compound & symmetry & case & method & remark & result \\
\hline
GdPt3 & Pm-3m & on the lattice of GdIr3 & PBEsol & - & density of states within about 0.2 eV of the Fermi level 0.625 states/eV per atom; mean Fermi velocity 4.365 10⁵ m/s; spin polarisation near the Fermi level -3.16 %; largest spin moment on one atom 6.780 μB \\
orthorhombic AlNiW₂ & Pmm2 & external pressure of 8 GPa & r2SCAN+rVV10 & - & density of states at the Fermi level 0.925 states/eV per atom; mean Fermi velocity 2.704 10⁵ m/s \\
rhombohedral CHfN₃Zr₃ & R3m & [1-100] axis strained uniaxially by +1.5% & PET-OMat-S (machine-learned potential) & - & energy relative to the unstrained cell 2.787 meV/atom; uniaxial stress, positive in tension 4.901 GPa \\
rhombohedral AlAs₇In₆ & R3m & - & PET-MAD-S 1.6+D3(BJ) (machine-learned potential) & - & bulk modulus 60 GPa \\
tetragonal NbO₄Ti & I-4m2 & +2.4% isotropic strain within the (001) plane & RPBE & - & density of states within about 0.2 eV of the Fermi level 0.552 states/eV per atom; spin polarisation near the Fermi level 69.40 %; largest spin moment on one atom 0.457 μB \\
cubic AlMo₆Ti & Pm-3 & +3% axial strain along [111] at fixed cross-section & PBE & - & density of states within about 0.2 eV of the Fermi level 0.746 states/eV per atom; energy relative to the unstrained cell 12.43 meV/atom; uniaxial stress, positive in tension 8.665 GPa \\
monoclinic Al₂As₃In₂P & Cm & -2.4% axial strain along [010] at fixed cross-section & HSE06@PBE & - & calculated smallest direct gap 1.602 eV \\
monoclinic HgSe₆Zn₅ & Pm & - & rSCAN & doubtful: it includes the strain energy of another functional's geometry & energy of formation -0.73 eV/atom \\